InAl3As4 (P-43m), Ir on In's site, an ordered alloy by DFT (r2SCAN) (remark: this charge state isn't settled) -> distance from the Ir atom to its nearest neighbour, As (charge 0) 2.43 Å, displacement of the Ir atom from the lattice site (charge 0) 0.01 Å, distance from the Ir atom to its nearest neighbour, As (charge -1) 2.45 Å, displacement of the Ir atom from the lattice site (charge -1) 0.00 Å